DFT results

r2SCAN predicts that a Zn atom (bonded to 4 O; 3.34 Å from the defect) at an O vacancy holding one H (charge -1; as H on metal; the missing O was bonded to 1 In, 1 Ga and 1 Zn; nearest metals Zn at 1.8 Å, In at 2.4 Å, Ga at 2.8 Å, In at 2.9 Å and Zn at 3.0 Å) in low-density a-InGaZnO$_4$ (ρ = 5.53 g/cm³) (remark: not checked against measurements; a learned potential made the glass; metals trap two of the electrons, and in HSE06 such forms are almost never as stable as charge +1; includes a lasting rearrangement of the glass; without the cell's charged background, about 0.2 eV higher per unit of positive charge; with the core hole its sign may differ) has an initial-state Zn 1s binding-energy shift (relative to its element's mean in the defect-free film) of 0.12 eV and an initial-state Zn 1s binding-energy shift (relative to the same atom without the defect) of 0.04 eV. r2SCAN predicts that a Zn atom (bonded to 4 O; 3.95 Å from the defect) at an O vacancy holding one H (charge +1; as H on metal; the missing O was bonded to 3 In and 1 Zn; nearest metals In at 2.0 Å, In at 2.3 Å, In at 2.5 Å, Zn at 2.6 Å and Zn at 2.6 Å) in amorphous In-Zn-O with In:Zn = 1:1 (remark: not checked against measurements; a learned potential made the glass; without the cell's charged background, about 0.2 eV higher per unit of positive charge; with the core hole its sign may differ) has an initial-state Zn 1s binding-energy shift (relative to its element's mean in the defect-free film) of -0.21 eV and an initial-state Zn 1s binding-energy shift (relative to the same atom without the defect) of -0.11 eV. r2SCAN predicts that a Zn atom (bonded to 4 O; 3.40 Å from the defect) at interstitial H (charge -1; as a hydroxyl; nearest metals Zn at 2.4 Å, In at 2.5 Å, Zn at 2.6 Å, In at 2.6 Å and Zn at 2.8 Å) in amorphous In-Zn oxide (In:Zn = 1:3) (remark: not checked against measurements; a learned potential made the glass; metals trap two of the electrons, and in HSE06 such forms are almost never as stable as charge +1; includes a lasting rearrangement of the glass; without the cell's charged background, about 0.2 eV higher per unit of positive charge; with the core hole its sign may differ) has an initial-state Zn 1s binding-energy shift (relative to its element's mean in the defect-free film) of -0.20 eV and an initial-state Zn 1s binding-energy shift (relative to the same atom without the defect) of 0.05 eV.